Computed values

Formula; Symmetry; Method; Remark; K/μ; v_l [km/s]; Transverse elastic wave velocity v_t [km/s]; Average sound velocity [km/s]; Debye temperature [K]; κ_L,min [W m⁻¹ K⁻¹]
V3Zn3C; Fd-3m; DFT (r2SCAN); metallic, and in good metals electrons carry most of the heat; 1.58; 6.80; 3.98; 4.41; 571; 1.6
BaGa₂Te₄; I422; r2SCAN+rVV10; -; 1.62; 3.02; 1.76; 1.95; 178; 0.34
Ta3Ni20B6; Fm-3m; DFT (r2SCAN); metallic, and in good metals electrons carry most of the heat; 2.50; 6.29; 3.21; 3.60; 498; 1.5
CCo₂Ga₂Ni₄; P4/mmm; DFT (r2SCAN); metallic, and in good metals electrons carry most of the heat; 2.06; 6.21; 3.37; 3.76; 509; 1.5
TiVIn2; P4/mmm; DFT (r2SCAN); metallic, and in good metals electrons carry most of the heat; 1.80; 4.70; 2.66; 2.96; 331; 0.79
Lu2Nb2O7; Fd-3m; DFT (r2SCAN); -; 2.17; 6.25; 3.34; 3.73; 483; 1.4
BaCd2Ge2; I4/mmm; DFT (r2SCAN); metallic, and in good metals electrons carry most of the heat; 1.90; 3.62; 2.01; 2.24; 228; 0.50
Cu(NO₃)₂·6H₂O; P-1; r2SCAN+rVV10; -; 2.35; 4.32; 2.25; 2.52; 372; 1.2